Ti3SiC [Pnma], (001) surface, 17.6 Å film | HISS | WF 4.11 eV
Ti2Pd2AlSb [I-42d], (110) surface, 8.5 Å film | mBEEF | WF 4.19 eV
CrRu2 [P63/mmc], (10-10) surface, 10.7 Å film | DFT (PBEsol) | WF 4.32 eV
tetragonal CaRh₂GeP(100) surface [I4mm], 4.0 Å thick layer | r2SCAN meta-GGA | WF 4.11 eV
hexagonal Sc₂Co₃Si(101̄0) surface [P6₃/mmc], 8.6 Å thick layer | HISS (remark: doubtful) | WF 3.61 eV
monoclinic LaYFe₂CGe₂(010) surface [Cm], 10.0 Å thick layer | DFT (PBEsol) | WF 3.95 eV
HfSn2Se6, Sc substituting for Hf in a sheet, 1 in 4 | DFT (PBEsol) | WF 6.09 eV
monoclinic Zr₆C₃O₂(110) surface [C2/m], 14.1 Å thick layer | DFT-LDA | WF 2.67 eV
MnFe₆Al₅, film with its surfaces parallel to the (010) planes, parent-cubic {110} orientation, thickness of about 12 Å, with replacement of the outermost aluminum by magnesium | DFT-LDA | WF 3.31 eV
monoclinic ReOF₂ [C2/m], free-standing 2D crystal, layer number N = 1 | HSE06 hybrid DFT | WF 7.34 eV
orthorhombic La₂AuCu(100) surface [Pmn2₁], 9.3 Å thick layer | r2SCAN meta-GGA | WF 3.09 eV
monoclinic Ca₂Pt₂In(010) surface [C2/c], 11.3 Å thick layer | DFT (PBEsol) | WF 3.42 eV
monoclinic Nb₂Co₇(001) surface [C2/m], 11.7 Å thick layer | r2SCAN meta-GGA (remark: doubtful) | WF 4.72 eV
hexagonal Zr₃Ti₃GeSi₂(101̄0) surface [P6̄2m], 6.1 Å thick layer | HSE06 hybrid DFT | WF 3.70 eV
orthorhombic Ru₂CuAl₃(010) surface [Cmmm], 6.2 Å thick layer | vdW-DF-cx | WF 4.70 eV
hexagonal Ti₃ZnN(101̄0) surface [P6₃/mmc], 14.7 Å thick layer | r2SCAN meta-GGA | WF 4.36 eV